Simulation summary

## 4H-SiC, Ge_Si–B_Si complex, 4H host, defect of charge -1 at the Si site having 4 C atoms between 1.89 and 1.90 Å away
DFT-r2SCAN results
remark: such values missed their lab check
initial-state C 1s core-level binding energy shift relative to the pristine crystal for an atom 1.1 Å from the defect center: -0.40 eV
initial-state contribution to the C 1s XPS binding-energy shift from the pristine crystal, averaged over 2 atoms 2.3 Å from the defect centre: -0.56 eV
initial-state contribution to the C 1s XPS binding-energy shift from the pristine crystal, averaged over 2 atoms 2.5 Å from the defect centre: -0.29 eV
initial-state contribution to the Si 2p XPS binding-energy shift from the pristine crystal, averaged over 4 atoms 2.6 Å from the defect centre: -0.51 eV
initial-state C 1s core-level binding energy shift relative to the pristine crystal for an atom 3.1 Å from the defect center: -0.58 eV
initial-state C 1s core-level binding energy shift relative to the pristine crystal for an atom 3.3 Å from the defect center: -0.21 eV